Compound, Theory, Remark, Height of the Cu atom above the sheet's outer atomic plane (charge 0) [Å], Bader charge of the Cu atom (charge 0) [e], "Distance from the Cu atom to its nearest neighbour, Te (charge -1) [Å]", Height of the Cu atom above the sheet's outer atomic plane (charge -1) [Å], Bader charge of the Cu atom (charge -1) [e]
Cu adatom on free-standing monolayer 2H-MoTe2, HSE, "the same atoms are lower as another defect; such sites, shapes and spins missed their lab check", 1.31, 0.20, 2.50, 1.20, 0.20